{"compound": "ZnCo2Ge (zinc cobalt germanide)", "space_group": "Fm-3m, cubic", "system": "constrained to the FeCo2Ge lattice", "method": "PBE", "wavenumber of the lowest-lying optical phonon at the Brillouin zone centre (negative if imaginary) [cm^-1]": 184.2}
{"compound": "Pt3IrGeSi3", "space_group": "Pm, monoclinic", "method": "MACE-MPA-0 (machine-learned potential)", "wavenumber of the lowest-lying optical phonon at the Brillouin zone centre (negative if imaginary) [cm^-1]": 38.82}
{"compound": "intermetallic NbWCo4", "space_group": "P-6m2, hexagonal", "method": "PET-OMat-S (machine-learned potential)", "wavenumber of the lowest-lying optical phonon at the Brillouin zone centre (negative if imaginary) [cm^-1]": 33.45}
{"compound": "corundum-type In2O3", "system": "applied [1-100]–[0001] shear of +4.5%", "method": "r²SCAN+D3(BJ)", "wavenumber of the lowest-lying optical phonon at the Brillouin zone centre (negative if imaginary) [cm^-1]": 126.8, "mean electronic dielectric constant ε_∞": 4.450, "mean long-wavelength refractive index": 2.110, "experimental value": "unstrained In2O3 (Ia-3): electronic permittivity = 4.5, refractive index = 1.958"}
{"compound": "intermetallic Ti6NiZn", "space_group": "Pm-3, cubic", "method": "PET-OMat-S (machine-learned potential)", "wavenumber of the lowest-lying optical phonon at the Brillouin zone centre (negative if imaginary) [cm^-1]": 138.4}
{"compound": "Ba3Ti2SnO9 (barium titanium tin oxide)", "space_group": "Pmm2, orthorhombic", "method": "rigid-ion Morse (force field)", "remark": "doubtful", "wavenumber of the lowest-lying optical phonon at the Brillouin zone centre (negative if imaginary) [cm^-1]": 95.92}
{"compound": "TaGa", "space_group": "P4/mmm", "method": "PBE", "wavenumber of the lowest-lying optical phonon at the Brillouin zone centre (negative if imaginary) [cm^-1]": 107.8}
{"compound": "intermetallic FeCoPtRh", "space_group": "Pmmm, orthorhombic", "method": "SevenNet-0 (machine-learned potential)", "wavenumber of the lowest-lying optical phonon at the Brillouin zone centre (negative if imaginary) [cm^-1]": 80.85}
{"compound": "Ti2V2CN", "space_group": "C2/m, monoclinic", "method": "PET-OMAD-S (machine-learned potential)", "wavenumber of the lowest-lying optical phonon at the Brillouin zone centre (negative if imaginary) [cm^-1]": -253.2}
{"compound": "intermetallic Ag2Pb", "space_group": "Fm-3m, cubic", "method": "PBEsol", "wavenumber of the lowest-lying optical phonon at the Brillouin zone centre (negative if imaginary) [cm^-1]": 83.31}
{"compound": "Y2AuAgSb4 (yttrium gold silver antimonide)", "space_group": "P-4m2, tetragonal", "method": "PET-OMat-S (machine-learned potential)", "wavenumber of the lowest-lying optical phonon at the Brillouin zone centre (negative if imaginary) [cm^-1]": 43.64}
{"compound": "intermetallic AlLi", "space_group": "P-6m2, hexagonal", "method": "PBEsol", "wavenumber of the lowest-lying optical phonon at the Brillouin zone centre (negative if imaginary) [cm^-1]": 210.7}
{"compound": "2H-GaSb", "system": "+2.4% strain along the [11-20] axis, no transverse cell relaxation", "method": "PBE+D3", "wavenumber of the lowest-lying optical phonon at the Brillouin zone centre (negative if imaginary) [cm^-1]": 78.24}
{"compound": "ZrSe2 (zirconium selenide)", "space_group": "P-3m1, trigonal", "system": "-4.5% strain along the [11-20] axis, no transverse cell relaxation", "method": "LDA", "wavenumber of the lowest-lying optical phonon at the Brillouin zone centre (negative if imaginary) [cm^-1]": 115.7}
{"compound": "YScGaN3", "space_group": "P3m1", "method": "PBE", "wavenumber of the lowest-lying optical phonon at the Brillouin zone centre (negative if imaginary) [cm^-1]": 82.07, "mean electronic dielectric constant ε_∞": 9.693}
{"compound": "intermetallic Co3Cu3Al2", "space_group": "Fmmm, orthorhombic", "method": "EAM (force field)", "wavenumber of the lowest-lying optical phonon at the Brillouin zone centre (negative if imaginary) [cm^-1]": 79.74}
{"compound": "Sr3Si2P4", "space_group": "C2/c, monoclinic", "method": "SevenNet-l3i5 (machine-learned potential)", "wavenumber of the lowest-lying optical phonon at the Brillouin zone centre (negative if imaginary) [cm^-1]": 59.06}
{"compound": "CdZn3S3Se", "space_group": "Cm, monoclinic", "system": "under biaxial strain of -0.8% in the (001) plane", "method": "r2SCAN", "wavenumber of the lowest-lying optical phonon at the Brillouin zone centre (negative if imaginary) [cm^-1]": 50.62, "mean electronic dielectric constant ε_∞": 5.628, "mean long-wavelength refractive index": 2.373}
{"compound": "SnZn4SeTe4", "space_group": "Cm, monoclinic", "method": "PET-OMAD-S (machine-learned potential)", "wavenumber of the lowest-lying optical phonon at the Brillouin zone centre (negative if imaginary) [cm^-1]": -51.80}
{"compound": "ordered Sc0.5In0.5N", "space_group": "P3m1, trigonal", "system": "under biaxial strain of -1% in the (0001) plane", "method": "r2SCAN", "wavenumber of the lowest-lying optical phonon at the Brillouin zone centre (negative if imaginary) [cm^-1]": 121.9, "mean electronic dielectric constant ε_∞": 6.236}
{"compound": "ScAl3O6", "space_group": "R3", "system": "+3.6% uniaxial strain along [0001]", "method": "MACE-MPA-0 (machine-learned potential)", "wavenumber of the lowest-lying optical phonon at the Brillouin zone centre (negative if imaginary) [cm^-1]": 217.8}
{"compound": "SrBaNb2O6 (strontium barium niobium oxide)", "space_group": "P4/mmm, tetragonal", "method": "MACE-MPA-0 (machine-learned potential)", "wavenumber of the lowest-lying optical phonon at the Brillouin zone centre (negative if imaginary) [cm^-1]": 40.38}
{"compound": "PbZrO3 (lead zirconium oxide)", "space_group": "P4mm, tetragonal", "system": "+1.5% biaxial strain in (001), no Poisson relaxation", "method": "PBEsol", "wavenumber of the lowest-lying optical phonon at the Brillouin zone centre (negative if imaginary) [cm^-1]": -61.33}
{"compound": "PbSrTi2O6", "space_group": "P4/mmm", "system": "on the lattice of BaSrTi2O6", "method": "PET-OMAD-S (machine-learned potential)", "wavenumber of the lowest-lying optical phonon at the Brillouin zone centre (negative if imaginary) [cm^-1]": -157.2}
{"compound": "ordered Ge0.5Si0.5O2", "space_group": "C2, monoclinic", "method": "SevenNet-l3i5 (machine-learned potential)", "wavenumber of the lowest-lying optical phonon at the Brillouin zone centre (negative if imaginary) [cm^-1]": 35.30}
{"compound": "HfO2", "space_group": "P42/nmc", "method": "r2SCAN", "remark": "doubtful: two programs disagree under PBEsol", "wavenumber of the lowest-lying optical phonon at the Brillouin zone centre (negative if imaginary) [cm^-1]": 59.73}
{"compound": "L12 Ni3Ge", "space_group": "Pm-3m, cubic", "system": "pressure: 2 GPa", "method": "PBEsol", "wavenumber of the lowest-lying optical phonon at the Brillouin zone centre (negative if imaginary) [cm^-1]": 175.8}
{"compound": "Pb2SnMg2S5 (lead tin magnesium sulfide)", "space_group": "R3m, rhombohedral", "method": "PET-MAD-S 1.6 (machine-learned potential)", "wavenumber of the lowest-lying optical phonon at the Brillouin zone centre (negative if imaginary) [cm^-1]": 35.54}
{"compound": "RbKNb2O6 (rubidium potassium niobium oxide)", "space_group": "P4/mmm, tetragonal", "method": "PBEsol", "wavenumber of the lowest-lying optical phonon at the Brillouin zone centre (negative if imaginary) [cm^-1]": -224.2}
{"compound": "ZrNbN2 (zirconium niobium nitride)", "space_group": "P4/mmm, tetragonal", "system": "-3.6% biaxial strain in (110), no Poisson relaxation", "method": "SevenNet-l3i5 (machine-learned potential)", "wavenumber of the lowest-lying optical phonon at the Brillouin zone centre (negative if imaginary) [cm^-1]": 106.8}
{"compound": "Zr3Te2S", "space_group": "R32, rhombohedral", "method": "PET-OMat-S (machine-learned potential)", "wavenumber of the lowest-lying optical phonon at the Brillouin zone centre (negative if imaginary) [cm^-1]": 108.5}
{"compound": "intermetallic TiNbRu2", "space_group": "P4/mmm, tetragonal", "system": "under uniaxial strain of -1.5% in the [110] direction", "method": "PET-OMat-S (machine-learned potential)", "wavenumber of the lowest-lying optical phonon at the Brillouin zone centre (negative if imaginary) [cm^-1]": 130.9}